- Au3InSb2 (Cmcm), +1% uniaxial strain along [100]: WC density of states N(E) averaged over approximately E_F ± 0.4 eV 0.377 states/eV per atom
- orthorhombic Ni3Cu2Zn3 (Immm, #71): DFT (r2SCAN) average volume per atom 11.6 Å³/atom
- ScCsMo2O8 (P-3m1): hybrid DFT (HSE06) computed minimum direct band gap 5.317 eV
- trigonal ordered Ba1.5Ca0.5SnO4 (P-3m1, #164): rigid-ion Morse (force field) average volume per atom 18.0 Å³/atom
- CaPb4S5 (I4/m): DFT-PBEsol formation energy per atom -0.88 eV/atom
- tetragonal Zr4CrMn3 (P4/mmm, #123): rMS-RPBEl (remark: doubtful: it includes the strain energy of another functional's geometry) formation energy per atom 0.04 eV/atom
- tetragonal NbIr2Co (P4/mmm, #123): DFT-PBEsol density of states N(E) averaged over approximately E_F ± 0.2 eV 0.522 states/eV per atom, average band velocity magnitude at E_F 4.814 10⁵ m/s, arithmetic mean of the Voigt and Reuss shear moduli 188.1 GPa, Young's modulus E in the Hill approximation 470.5 GPa, elastic stiffness c11 510.9 GPa, elastic stiffness c12 205.2 GPa
- IrNi11 (P-62m): BEEF-vdW total magnetic moment per atom 0.67 μB/atom
- rhombohedral Au3Cu2 (R-3m, #166), in the Pt3Cu2 lattice: DFT (r2SCAN) density of states N(E) averaged over approximately E_F ± 0.2 eV 0.262 states/eV per atom
- cubic Ba2CoOsO6 (Fm-3m, #225): AM05 (remark: not the ground state; doubtful: it includes the strain energy of another functional's geometry) formation energy per atom -1.75 eV/atom
- Pb6SSeTe4 (Cm): vdW-DF-C09 computed energy band gap 0.67 eV
- monoclinic Cu2NiO2 (C2/c, #15), spin spiral, turn angle 90°: hybrid DFT (HSE06) maximum site-projected spin moment 1.647 Bohr magnetons